According to r2SCAN, InRhGe (P-62m) has an electrons per atom (filled shells, Rh 4d) of 8.4, a band centre from the Fermi level (filled shells, Rh 4d) of -2.82 eV, an electrons per atom (filled shells, In 5s) of 1.1, a band centre from the Fermi level (filled shells, In 5s) of -6.04 eV, an electrons per atom (filled shells, In 5p) of 1.8 and a band centre from the Fermi level (filled shells, In 5p) of -4.41 eV.

At the r2SCAN level, AlNb6Sb (Pm-3) shows an electrons per atom (filled shells, Nb 4d) of 4.3, a band centre from the Fermi level (filled shells, Nb 4d) of -1.80 eV, an electrons per atom (filled shells, Al 3p) of 2.2, a band centre from the Fermi level (filled shells, Al 3p) of -2.31 eV, an electrons per atom (filled shells, Sb 5s) of 1.3 and a band centre from the Fermi level (filled shells, Sb 5s) of -10.67 eV.

According to r2SCAN+rVV10, Ba6As2PCl3 (C2/m) has an electrons per atom (filled shells, P 3p) of 5.0, a band centre from the valence band top (filled shells, P 3p) of -0.43 eV, an electrons per atom (filled shells, Cl 3p) of 5.8 and a band centre from the valence band top (filled shells, Cl 3p) of -4.66 eV.

According to r2SCAN+rVV10, SrGdCuTe3 (Cmcm) has an electrons per atom (filled shells, Gd 5d) of 2.0, an electrons per atom (filled shells, Gd 4f) of 7.1, a band centre from the valence band top (filled shells, Gd 4f) of -5.47 eV, an electrons per atom (filled shells, Cu 3d) of 9.8, a band centre from the valence band top (filled shells, Cu 3d) of -2.18 eV and an electrons per atom (filled shells, Te 5s) of 1.8.